When Y<sub>2</sub>RuCu (space group P4/mmm, no. 123) is calculated with DFT (r2SCAN), the bare conduction-electron plasma energy E<sub>p</sub> is 5.04 eV, the minimum unscreened plasma energy over polarizations is 4.68 eV, the lowest plasmon frequency is 11.82 eV, the −Re(ε)/Im(ε) at a wavelength of 633 nm is 0.12, the solar energy absorption of an opaque layer is 42 % and the visible light transmission (VLT) through a 10 nm film is 26 %.